Computed values

OH-terminated α-cristobalite SiO<sub>2</sub>(101) with 4.9 single Si-OH groups per nm², band of the rock of CH3 bonded to O (4 modes per cell) at the reacting site after the step O-Hf(OMe)3* + H2S → O-Hf(OMe)2(SH)* + MeOH (earlier: Hf(OMe)4 monomer binds at O-H and loses OMe as MeOH), supercell cross-section 1.6 nm² / r2SCAN+rVV10 (remark: not checked against measurements; the product may have lower forms) / infrared intensity (per cell, field normal to the surface) 4.5 km/mol
β-Si3N4(0001) with 6.0 NH2 and 6.0 NH per nm², band of the scissor of NH2 bonded to Si (2 modes per cell) at the reacting site after the step N-H* + SiPh(OMe)3 → N-SiPh(OMe)2* + MeOH, 1.5 nm² cell / rev-vdW-DF2 (remark: not checked against measurements; the product may have lower forms) / infrared intensity (per cell, field normal to the surface) 25 km/mol
Ir(111) (clean), band of the symmetric C-H stretch of CH3 bonded to C (the lower in wavenumber of 2 such; one mode per cell) at the reacting site after the step ZnEt2 → ZnEt* + Et*, supercell cross-section 1.0 nm² / DFT-PBEsol (remark: not checked against measurements; the product may have lower forms) / infrared intensity (per cell, field normal to the surface) 1.4 km/mol
pristine Si(001)(2×1), band of the Ge-H stretch of GeH bonded to Ge and two Si (one mode per cell) at the reacting site after the step SiHCl3(g) → SiCl3* + H* (at the two atoms of one dimer (bare Ge and bare Ge)), supercell cross-section 2.4 nm² / r2SCAN+rVV10 (remark: not checked against measurements; the product may have lower forms) / infrared intensity (per cell, field normal to the surface) 14 km/mol
amorphous InGaZnO4 with 6.9 OH per nm², band of the bend of OH bonded to Ga and Hf (the higher in wavenumber of 2 such; one mode per cell) at the reacting site after the step O-HfCl3* + H2O → O-HfCl2(OH)* + HCl (earlier: HfCl4 binds at O-H and loses Cl as HCl), 1.2 nm² cell / DFT-PBEsol (remark: not checked against measurements; one small patch, and a learned potential made the glass; other bonds also changed, which the equation doesn't show; the product may have lower forms) / infrared intensity (per cell, field normal to the surface) 26 km/mol
bare Ru(0001), band of the Zn-C stretch of CH2 bonded to C and Zn (one mode per cell) at the reacting site before the step ZnEt* → Zn* + Et* (earlier: ZnEt2 dissociates at its bond to Et), 1.0 nm² cell / rev-vdW-DF2 (remark: not checked against measurements) / infrared intensity (per cell, field normal to the surface) 3.8 km/mol
hydroxylated m-HfO<sub>2</sub>(-111) with 2.3 terminal and 2.3 bridging OH groups per nm², band of the O-H stretch of hydrogen-bonded OH bonded to two Hf (the higher in wavenumber of 2 such; one mode per cell) at the reacting site before the step O-H* + O-MoO2Cl* → (O)2MoO2* + HCl (earlier: MoO2Cl2 binds at O-H and loses Cl as HCl), supercell cross-section 1.3 nm² / rev-vdW-DF2 (remark: not checked against measurements; other bonds also changed, which the equation doesn't show) / infrared intensity (per cell, field normal to the surface) 26 km/mol
bare Cu(111), band of the skeletal bend at CH bonded to two C (mixed with the bend of CH bonded to two C and Cu; C-C stretch of CH bonded to two C; the 2nd highest in wavenumber of 5 such; one mode per cell) at the reacting site after the step aniline → NHPh* + H* (aniline dissociates at a bond to H), 0.9 nm² cell / rev-vdW-DF2 (remark: not checked against measurements; the product may have lower forms) / infrared intensity (per cell, field normal to the surface) 1.0 km/mol
Mo(110), with half a layer of O in threefold hollows (2×1), band of the in-plane vibration of H bonded to three Mo (the lower in wavenumber of 2 such; 2 modes per cell) at the reacting site after the step H2 → H* + H* (H2 dissociates at a bond to H), 1.1 nm² cell / rev-vdW-DF2 (remark: not checked against measurements; the product may have lower forms) / infrared intensity (per cell, field normal to the surface) 0.3 km/mol